Computed values

r2SCAN meta-GGA run on NbNi8, (100) thin film, about 11 Å thick ({110} on the underlying cubic axes), with Cu for the outermost Ni finished: total magnetic moment per atom = 0.15 μ_B/atom
rMS-RPBEl run on Co2PdNi(11-20) slab (#187), 7.7 Å film finished: total magnetic moment per atom = 1.21 μ_B/atom
optB88-vdW run on MnAlTe4 (#10), free-standing 2D crystal, 1 layer finished: total magnetic moment per atom = 0.46 μ_B/atom
PBEsol+SOC run on ScCrO4 (I41/amd) finished: total magnetic moment per atom = 0.16 μ_B/atom
BLYP run on FeCoPd2As2 (#115) finished: total magnetic moment per atom = 0.15 μ_B/atom
HSE06 hybrid DFT run on Ni3Fe (#123) finished: total magnetic moment per atom = 1.28 μ_B/atom; vs measured: Ni3Fe (Cu3Au type, Pm-3m): saturation moment per atom 1.2 μB (ordered, approximate)
r²SCAN+rVV10 run on FePtNi2 (I-4m2), (100) surface, 7.3 Å film finished: total magnetic moment per atom = 1.32 μ_B/atom
HSE06 hybrid DFT run on Cu4MnSe4 (#121) finished: total magnetic moment per atom = 0.34 μ_B/atom
HSE06 hybrid DFT run on CrCo4 (I4/m), (001) surface, 3.4 Å film (remark: doubtful: the cells may be in different spin or electronic states, so their differences needn't come from the stated change) finished: total magnetic moment per atom = 2.49 μ_B/atom
r2SCAN meta-GGA run on Hf2NiAg3 (P4mm), (110) surface, 7.2 Å film (remark: doubtful: a missing or small moment may come from starting with too little spin, or none) finished: total magnetic moment per atom = 0.00 μ_B/atom
DFT-LDA run on Ni3CuAl3(11-20) slab (#160), 4.0 Å film finished: total magnetic moment per atom = 0.16 μ_B/atom
N12 run on Fe4CoSi(110) slab (#123), 7.9 Å film finished: total magnetic moment per atom = 1.77 μ_B/atom
r2SCAN meta-GGA run on Ti2CoCu(110) slab (#99), 8.6 Å film (remark: doubtful) finished: total magnetic moment per atom = 0.08 μ_B/atom
WC run on Heusler MnCo2Si (#225) finished: total magnetic moment per atom = 1.25 μ_B/atom; vs measured: saturation moment per atom 1.27 μB (ground state)
r²SCAN+rVV10 run on CrSeI (#59), free-standing 2D crystal, 3 layers finished: total magnetic moment per atom = 1.00 μ_B/atom
r2SCAN meta-GGA run on Zn2Cr3O8(100) slab (#12), 14.2 Å film finished: total magnetic moment per atom = 0.46 μ_B/atom
HISS run on Fe4Pt5Ni(101) slab (#123), 10.6 Å film (remark: doubtful: the cells may be in different spin or electronic states, so their differences needn't come from the stated change) finished: total magnetic moment per atom = 1.63 μ_B/atom
r²SCAN+SOC run on CeHg (Pm-3m), (110) surface, 8.0 Å film finished: total magnetic moment per atom = 0.77 μ_B/atom
HSE06 hybrid DFT run on Ca2MnBr6 (#12) finished: total magnetic moment per atom = 0.56 μ_B/atom
r2SCAN meta-GGA run on Ag5RhCo6Al4 (#42) (remark: doubtful: it relaxed to a cell whose proportions differ from the given one's by over 8%) finished: total magnetic moment per atom = 0.60 μ_B/atom
rMS-RPBEl run on PuOF (#129) finished: total magnetic moment per atom = 1.67 μ_B/atom
r2SCAN meta-GGA run on NdO2(010) slab (#12), 6.0 Å film finished: total magnetic moment per atom = 0.89 μ_B/atom
GGA-PBEsol run on ZrTiAg, (101) thin film, about 10 Å thick, with Au for the outermost Ag finished: total magnetic moment per atom = 0.12 μ_B/atom
DFT-LDA run on Mn3Co5Ni2 (P4/mmm), (110) surface, 6.9 Å film (remark: not the ground state) finished: total magnetic moment per atom = 1.82 μ_B/atom
HSE06 hybrid DFT run on Fe2Al(100) slab (#139), 7.2 Å film finished: total magnetic moment per atom = 1.87 μ_B/atom
r2SCAN meta-GGA run on Co4CuGa5(110) slab (#123), 4.0 Å film finished: total magnetic moment per atom = 0.64 μ_B/atom
HSE06 hybrid DFT run on Sr4Ti4O11 (#25) finished: total magnetic moment per atom = 0.10 μ_B/atom
GGA-PBEsol run on Co4Ni (#71) finished: total magnetic moment per atom = 1.42 μ_B/atom
GGA-PBEsol run on Fe2Co2Ge, (0001) film, about 12 Å thick (on the ordered crystal's own axes), with Mn for the outermost Fe finished: total magnetic moment per atom = 1.53 μ_B/atom
r²SCAN+rVV10 run on Ti6Fe2Co3Ir (#107) (remark: doubtful) finished: total magnetic moment per atom = 0.29 μ_B/atom
r2SCAN meta-GGA run on inverse Heusler Fe2CoSi(110) slab (#216), 3.9 Å film finished: total magnetic moment per atom = 1.80 μ_B/atom
r2SCAN meta-GGA run on ScMnGe (#129) finished: total magnetic moment per atom = 1.25 μ_B/atom